Crystal  Space group  Method  Volume [Å³/atom]
Cu2HfO4Sr  P2/c  r²SCAN  15.4